Simulation summary

a Si dangling bond (backed by two O and one Si) with B in place of the Si near the interface of SiO2 on Si(001) (model 2), 0.9 Å into the amorphous SiO2 from interface 1 by DFT-HSE06 (remark: one site in one model; shallow levels aren't counted) => q for all EF within the Si band gap 0.00 e
Ti2CN in I41/amd, Pd on Ti's site, an ordered alloy by optB86b-vdW on r²SCAN geometries (remark: not checked against measurements) => Pd impurity formation energy, referenced to bulk Pd and bulk Ti 6.07 eV
α-cristobalite SiO2(101) surface with 4.9 single silanol groups/nm², reaction O-H* + [Cu(iPr-amd)]2 → O-Cu2(iPr-amd)* + HiPr-amd (first ligand exchange; iPr-amd = N,N'-diisopropylacetamidinato), 1.63 nm² cell by RPBE//r²SCAN+rVV10 (remark: r2SCAN+rVV10 missed its lab check on barriers) => forward barrier from the adsorbed state 0.76 eV, TS energy relative to isolated reactants 1.22 eV, reverse activation energy relative to the adsorbed products 0.14 eV, overall Ea (max. rise from any state to a later state, incl. desorption) 1.22 eV
bare Au(111), Cl atom (bonded to 3 Au of the surface) of the adsorbed product of the step SiH2Cl2 → SiH2Cl* + Cl*, coverage 0.86 per nm² by PBEsol ΔSCF on r²SCAN+rVV10 geometries (remark: not checked against measurements; the real surface's full reconstruction is left out; the product may have lower forms) => BE(Cl 2p3/2) + Φ(adsorbate-free surface) − BE(Cl 2p3/2, Cl bonded to Si in SiH2Cl2 gas) -3.62 eV
bixbyite yttrium oxide, defect pair of germanium incorporated on the yttrium sublattice and nitrogen incorporated on the oxygen sublattice, charge 0, on the Y site with 6 O at 2.25 to 2.33 Å, atom: Ge with 1 N at 1.83 Å and 3 O at 1.86 to 1.88 Å, part of the defect by DFT-r2SCAN => net Bader charge on Ge in the ground state 2.22 e
amorphous In-Ga mixed oxide with a molar In-to-Ga ratio of 1:5, O atom (bonded to 1 In and 2 Ga; 3.94 Å from the defect) at an O vacancy holding two H (charge +2; as one H on metal and a hydroxyl; the missing O was bonded to 3 Ga; nearest metals Ga at 1.9 Å, Ga at 2.2 Å, Ga at 2.3 Å, In at 3.5 Å and Ga at 3.7 Å) by DFT-r2SCAN (remark: not checked against measurements; a learned potential made the glass; without the cell's charged background, about 0.2 eV higher per unit of positive charge; with the core hole its sign may differ) => initial-state O 1s core-level binding energy shift relative to the O average in the defect-free film -0.18 eV, O 1s binding energy shift in the initial-state approximation, relative to the same atom without the defect 0.03 eV
reaction CoCp(CO)2* → CoCp(CO)* + CO* on Si-terminated CoSi2(111) precovered with 3.4 (Cp) per nm², 1.49 nm² cell by RPBE//rev-vdW-DF2 (remark: the barrier may be far too high, as the path may not begin at the reactant's lowest pose; the layer rearranges into a higher form than its reference, and a lower one may exist; the search may have missed a lower arrangement of the layer; it binds differently on the clean surface) => ΔEa,app (covered − clean), with gas-phase reference states 1.91 eV
monolayer of MoS2, then modified (S replaced by 2 O: 8.6 per nm²), recoil ejection of MoO from the surface, kick along the outward normal to the group MoO as a whole with ligands that it shared with its neighbours, which has 3 Mo-S, 3 Mo-O and 1 O-Mo bonds to the surface and whose Mo lies 3.35 Å below the highest atom, 1.40 nm² cell at 0 K by HSE06 on r²SCAN geometries (remark: not checked against measurements) => frozen-fragment dissociation energy for loss of neutral MoO 12.88 eV
Al2O3(1-102) (α phase, hydroxylated, terminal OH: 4.1 nm⁻², bridging OH: 4.1 nm⁻²), surface Al atom (bonded to 5 O, and to O of the adsorbate; 1.6 Å below the adsorbate-free surface's top heavy atom; one of 2 alike) beside reacted acetylacetone (enol) (split into C5H7O2 (on Al) and H (on O)), coverage 0.82 per nm² by PBEsol ΔSCF on r²SCAN+rVV10 geometries (remark: its calibration, in a metal, may not carry over; other products may be lower) => Al 2p3/2 binding energy (referenced to the vacuum level of the adsorbate-free surface, calibrated to one measured line) 79.18 eV
the reaction HCOOH* → HCOO* + H* on Ru(10-15) precovered with 8.9 O per nm², 1.35 nm² cell by optB88-vdW//rev-vdW-DF2 (remark: the same calculation in rev-vdW-DF2 missed its lab check on clean surfaces' barriers; the layer rearranges into a higher form than its reference, and a lower one may exist; the search may have missed a lower arrangement of the layer) => energy barrier for the surface reaction from the adsorbed initial state 0.93 eV, reverse Ea relative to isolated adsorbed products 1.10 eV, ΔEa,app (covered − clean), with gas-phase reference states 0.74 eV
reaction of adsorbed Hf(NH)Br3 to give adsorbed Hf(HBr)NBr2 on a slab of HfN(100) terminated by Hf/N by harmonic transition-state theory on r²SCAN+rVV10//rev-vdW-DF2 (remark: the same calculation in rev-vdW-DF2 missed its lab check on barriers) => log10 of the forward rate constant in s⁻¹ at 200 °C -22.7, log10 of the forward rate constant in s⁻¹ at 300 °C -16.3, log10 of the forward rate constant in s⁻¹ at 400 °C -11.8, log10 of the reverse rate constant in s⁻¹ at 300 °C 11.4
amorphous Ga-Zn oxide (Ga:Zn = 2:1), O atom (neighbours Ga at 1.84 Å (which has 5 O), Zn at 1.90 Å (4 O), Zn at 1.93 Å (3 O)), defect-free, quenched sample 8, 1 eV broadening, energy scale calibrated to ZnO's measured peak by r²SCAN with a full core hole (remark: such values missed their lab check; a learned potential made the glass) => O K-edge XANES onset energy at σ = 0.25 Mb 532.09 eV, O K-edge XAS centroid (528–548 eV) 538.81 eV, E_peak of the O K-edge absorption (single peak) 537.4 eV